Calculated properties

* (01-12)-oriented rhombohedral CaF6Sn surface (R-3, #148), against: Si: band alignment (HSE06, as a correction to r2SCAN) HSE06 conduction-band discontinuity E_c − E_c(Si) 0.65 eV, VBO relative to Si (HSE06, positive for a VBM below that of Si) 6.33 eV, minimum band offset relative to silicon (HSE06) 0.65 eV
* (001)-oriented monoclinic BeHgO2 surface (P21, #4), against: Si: band alignment (HSE06, as a correction to r2SCAN+rVV10) HSE06 conduction-band discontinuity E_c − E_c(Si) -0.85 eV, VBO relative to Si (HSE06, positive for a VBM below that of Si) 2.13 eV, minimum band offset relative to silicon (HSE06) -0.85 eV
* La4Nd2O9 (P-3m1), (0001) surface, against: Si: band alignment (HSE06, as a correction to r2SCAN) (remark: about 0.4 eV more on a face of like energy; 4f levels left out) HSE06 conduction-band discontinuity E_c − E_c(Si) 3.24 eV